First-principles data

crystal  space group  functional  remark  ΔE_f [eV/atom]  lab value
cubic Ni₃AuS  Pm3̄m, #221  HSE  doubtful: it includes the strain energy of another functional's geometry  -0.10  -
C6H6BrNO  P21  SevenNet-l3i5+D3(BJ) (machine-learned potential)  -  -0.20  -
trigonal Ba₃FeSb₂O₆  P3̄m1, #164  DFT-LDA  doubtful: it includes the strain energy of another functional's geometry  -2.14  -
Cd3HgS2Se2  R3m  HSE  -  -0.61  -
orthorhombic La₂Ag₃Pd  Pmm2, #25  GGA-PBEsol  -  -0.39  -
CsHg4Bi3  P4/mmm  PET-OMat-S (machine-learned potential)  -  -0.08  -
monoclinic MgMn₂HgSTe₃  Pm, #6  PET-OMat-S (machine-learned potential)  not the ground state  -0.36  -
cubic V₇AlN₂  Fm3̄m, #225  BEEF-vdW  -  -0.52  -
rhombohedral W₂Mn₃Co  R3̄m, #166  GGA-PBEsol  -  -0.12  -
B20 RuGe  P2₁3, #198  r²SCAN  -  -0.27  -
hexagonal Au₂Al  P6₃/mmc, #194  GGA-PBEsol  -  -0.30  Au2Al (γ): formation enthalpy = -104.7 kJ/mol
monoclinic FeCu₂  P2₁/m, #11  SevenNet-l3i5 (machine-learned potential)  not the ground state  0.13  -
rhombohedral FeGe₆Se₃Te₄  R3m, #160  r2SCAN+rVV10  -  -0.04  -
Nb2Fe3Sn2  R3m  HSE  -  0.31  -
orthorhombic MnNi₅Ga₆  Immm, #71  PET-OMat-S (machine-learned potential)  not the ground state  -0.30  -
K2LiCrH6  P-3m1  MACE-MPA-0 (machine-learned potential)  -  -0.26  -
Ca3MgGa16  Pm  r²SCAN  doubtful: it includes the strain energy of another functional's geometry  -0.27  -
monoclinic Hf₂Se₃  C2/m, #12  DFT-LDA  -  -1.34  -
tetragonal Ta₄V₂MnFe  P4/mmm, #123  SevenNet-0 (machine-learned potential)  -  -0.16  -
tetragonal BaLuCuNiO₅  P4mm, #99  r²SCAN  -  -2.20  -
Hf4CO  Pmm2  MS-B86bl  doubtful: it includes the strain energy of another functional's geometry  -1.16  -
Ag2CuS2  P21/c  GGA-PBEsol  -  -0.07  -
KNaCu2S2  Pnnm  GGA-PBEsol  doubtful: it relaxed to a cell whose proportions differ from the given one's by over 8%  -0.68  -
Co2Ni3Cu2Al7  Amm2  GGA-PBEsol  -  -0.54  -
tetragonal Mo₃Cr₅  P4/mmm, #123  BEEF-vdW  -  0.09  -
tetragonal LaPt₅As  P4/mmm, #123  OFR2  -  -0.60  -
Pt2SeS  P4/mmm  DFT-LDA  doubtful: it includes the strain energy of another functional's geometry  -0.04  -
rhombohedral ScZn₃AlO₆  R3m, #160  HSE  doubtful: it includes the strain energy of another functional's geometry  -2.42  -
hexagonal EuGaPb  P6₃/mmc, #194  SevenNet-0 (machine-learned potential)  -  -0.45  -
tetragonal URuSn₅  P4/mmm, #123  MACE-MPA-0 (machine-learned potential)  -  -0.13  -
triclinic InScBrI₃  P1, #1  rVV10  doubtful: it relaxed to a cell whose proportions differ from the given one's by over 8%  -1.32  -
tetragonal Cd₃SnSe₂Te₂  P4mm, #99  MS0  doubtful: it includes the strain energy of another functional's geometry  -0.34  -